1. α-silicon nitride: the Bethe-Salpeter equation (on r2SCAN's bands, from G0W0's gap) computed optical gap (first bright exciton, based on the G₀W₀ band gap) 6.89 eV
2. Lu4In2O9 [No. 165], gap: G0W0: the Bethe-Salpeter equation (on r2SCAN's bands, from G0W0's gap) computed optical gap (first bright exciton, based on the G₀W₀ band gap) 4.99 eV
3. Sr3GeO5 [No. 108]: the Bethe-Salpeter equation (on r2SCAN's bands, from G0W0's gap) computed optical gap (first bright exciton, based on the G₀W₀ band gap) 4.96 eV
4. NaCl-type strontium oxide: the Bethe-Salpeter equation (on r2SCAN's bands, from G0W0's gap) computed optical gap (first bright exciton, based on the G₀W₀ band gap) 5.23 eV
5. NaNdBr4 [No. 2], gap: G0W0: the Bethe-Salpeter equation (on r2SCAN's bands, from G0W0's gap) (remark: 4f levels left out) computed optical gap (first bright exciton, based on the G₀W₀ band gap) 5.31 eV
6. MgSnO3 [R3c], gap: G0W0: the Bethe-Salpeter equation (on r2SCAN's bands, from G0W0's gap) computed optical gap (first bright exciton, based on the G₀W₀ band gap) 4.74 eV
7. strontium orthogermanate [No. 14]: the Bethe-Salpeter equation (on r2SCAN's bands, from G0W0's gap) computed optical gap (first bright exciton, based on the G₀W₀ band gap) 5.95 eV
8. ZnScGaO4 [No. 91], gap: G0W0: the Bethe-Salpeter equation (on r2SCAN's bands, from G0W0's gap) computed optical gap (first bright exciton, based on the G₀W₀ band gap) 5.40 eV
9. hexagonal BaTiO3 [P63/mmc]: the Bethe-Salpeter equation (on r2SCAN's bands, from G0W0's gap) computed optical gap (first bright exciton, based on the G₀W₀ band gap) 3.54 eV
10. β-gallium oxide [No. 12], gap: G0W0: the Bethe-Salpeter equation (on r2SCAN's bands, from G0W0's gap) computed optical gap (first bright exciton, based on the G₀W₀ band gap) 4.68 eV
11. ordered Sr0.5Ca0.5TiGeO5 [No. 4]: the Bethe-Salpeter equation (on r2SCAN's bands, from G0W0's gap) computed optical gap (first bright exciton, based on the G₀W₀ band gap) 4.26 eV